monoclinic HfO2(010) between TiN(001) electrodes, Ti atom (bonded to 1 C at 1.95 Å and 5 N at 2.08 to 2.21 Å; bonded to the added C; in the electrode's outer plane) at interstitial C (2.1 Å into the monoclinic HfO2(010) from the electrode's outer plane) in a stack / r²SCAN ΔSCF (remark: atoms' shifts narrowly missed their lab check; one small model of the interface; the stack has a lower, rebuilt form; includes a wider rearrangement of the stack; atoms move off their sites) / core-level Ti 2p binding-energy shift (relative to the same atom without the defect): 0.34 eV
tetragonal strontium titanate in I4/mcm, #140, Tc(Ti), charge +3, atom: Ti with 6 O at 1.93 to 2.00 Å, 5.5 Å from the defect / PBEsol ΔSCF on r²SCAN geometries (remark: such values missed their lab check, which had only other elements) / core-level Ti 2p binding-energy shift (relative to the perfect crystal): 0.09 eV
4H-silicon carbide, (Cᵢ–Ti(Si)) defect complex, 4H polytype, charge -2, on the Si site with 4 C at 1.88 to 1.89 Å and the C site with 4 Si at 1.88 to 1.90 Å, atom: Ti with 5 C at 1.96 to 2.07 Å, part of the defect / HSE06 ΔSCF on r²SCAN geometries (remark: such values missed their lab check, which had only other elements) / core-level Ti 2p binding-energy shift (relative to Ti on Si's site at charge 0): -2.10 eV
amorphous ZrO₂ film with TiN(001) top and bottom electrodes and 5.2 × 10¹⁴ cm⁻² of extra oxygen, Ti atom (bonded to 6 N at 1.78 to 2.40 Å; bonded to the added N; in the electrode's outer plane) at N on O's site (2.0 Å into the amorphous ZrO2 from the electrode's outer plane) in a stack / r²SCAN ΔSCF (remark: atoms' shifts narrowly missed their lab check; one small model of the interface) / core-level Ti 2p binding-energy shift (relative to the same atom without the defect): -0.45 eV
rutile (titanium dioxide), Pt(Ti), charge 0, atom: Ti with 6 O at 1.93 to 1.98 Å, 3.6 Å from the defect / r²SCAN ΔSCF (remark: such values missed their lab check, which had only other elements) / core-level Ti 2p binding-energy shift (relative to the perfect crystal): -0.09 eV / initial-state part of the Ti 2p shift (relative to the perfect crystal): -0.07 eV / final-state (screening) part of the Ti 2p shift (relative to the perfect crystal): -0.02 eV
amorphous SiO₂ film with TiN(001) top and bottom electrodes and 1.7 × 10¹⁴ cm⁻² of extra oxygen, Ti atom (bonded to 5 N at 2.05 to 2.19 Å and 1 O at 2.17 Å; bonded to the added O; 4.2 Å into the electrode from the electrode's outer plane) at O on N's site (4.2 Å into the electrode from the electrode's outer plane) in a stack / LAK ΔSCF on r²SCAN geometries (remark: atoms' shifts narrowly missed their lab check; one small model of the interface) / core-level Ti 2p binding-energy shift (relative to the same atom without the defect): 0.02 eV
HfZrO4 in Pc, Ti on Hf's site next to interstitial H, polar orthorhombic phase, Hf and Zr in alternate (001) planes, charge +1, atom: Ti with 7 O at 1.97 to 2.23 Å and 1 H at 2.34 Å, part of the defect / r²SCAN ΔSCF (remark: such values missed their lab check, which had only other elements) / core-level Ti 2p binding-energy shift (relative to Ti on Hf's site at charge 0): 0.34 eV / initial-state part of the Ti 2p shift (relative to Ti on Hf's site at charge 0): 0.41 eV / final-state (screening) part of the Ti 2p shift (relative to Ti on Hf's site at charge 0): -0.07 eV
baddeleyite-type hafnium oxide, (Ti(Hf)–Sn(Hf)) defect complex, charge 0, atom: Ti with 7 O at 1.90 to 2.31 Å, part of the defect / r²SCAN ΔSCF (remark: such values missed their lab check, which had only other elements) / core-level Ti 2p binding-energy shift (relative to Ti on Hf's site at charge 0): -0.03 eV / initial-state part of the Ti 2p shift (relative to Ti on Hf's site at charge 0): -0.03 eV / final-state (screening) part of the Ti 2p shift (relative to Ti on Hf's site at charge 0): 0.00 eV
zircon-type hafnium silicate, (Ti(Hf)–B(Si)) defect complex, charge -1, atom: Ti with 8 O at 2.00 to 2.65 Å, part of the defect / PBEsol ΔSCF on r²SCAN geometries (remark: such values missed their lab check, which had only other elements) / core-level Ti 2p binding-energy shift (relative to Ti on Hf's site at charge 0): -0.55 eV